Simulation summary

Within r2SCAN+rVV10, the reaction Si-H* + SiCl4 → Si-SiCl3* + HCl on hydrogen-terminated silicon (110) surface with one H atom on each topmost Si (1.25 nm² periodic slab model) (remark: this method missed its lab check on barriers) is found to have an energy barrier with respect to the adsorbed state of 2.80 eV and an apparent barrier (transition state vs. separated reactants) of 2.50 eV.
Within PBEsol ΔSCF on r2SCAN+rVV10 geometries, a C atom (bonded to 3 H and C; one of 2 alike) of intact adsorbed AlMe2(OiPr) on (111)-oriented CoSi$_2$ with a bare surface ending in the atomic planes Si, Co, Si (at a coverage of 0.91/nm²) (remark: its lab check passed, but had no case like this; at best metastable, as a reacted form is lower) is found to have a binding energy of the C 1s photoemission line (zero at the Fermi level, calibrated using one measured line) of 284.66 eV.